Calculated properties

compound	symmetry	functional	result
tetragonal ordered In0.5Al0.5S	I-42d, #122	HSE06	calculated least direct gap 2.55 eV; density 3.41 g/cm³; energy above competing phases 118 meV/atom
trigonal Li3Cu2P2	P3m1, #156	r2SCAN	volume 15.0 Å³/atom